Calculated properties

compound & space group & case & functional & result & experiment \\
\hline
GeH3Cl & Cmc21 & - & rev-vdW-DF2 & energy of formation -0.21 eV per atom & - \\
wolframite-type InVO$_{4}$(111) slab & P2/c & - & r2SCAN meta-GGA & surface energy 0.84 J/m² & - \\
Ni2V4O9 & Cc & (11-2) surface & r2SCAN meta-GGA & surface energy 1.31 J/m² & - \\
cochromite (CoCr$_{2}$O$_{4}$) & - & - & r2SCAN meta-GGA & energy of formation -2.13 eV per atom & formation enthalpy -1438 kJ/mol, or -2.1296 eV/atom (298 K) \\
Bi$_{2}$NiO$_{6}$ & P4$_{2}$/mnm & double counting: following, bands: pbesol, kelvin: 600 & PBEsol+DMFT at 600 K with no U on the anions & magnetic ions' share of the states at the poorer edge of the gap by DMFT, taken as 0 if there is no gap or a wide band sets it 0.00 % & - \\
AgHg2AlTe4 & I-42m & - & r2SCAN+rVV10 & bulk modulus 46 GPa & - \\
Sc$_{4}$Os$_{7}$Ge$_{6}$(110) slab & Im-3m & - & r2SCAN meta-GGA & surface energy 1.85 J/m² & - \\
Mg$_{4}$Rh$_{3}$Ag & R-3m & - & r2SCAN meta-GGA & shear modulus 56 GPa; Young's modulus 145 GPa & - \\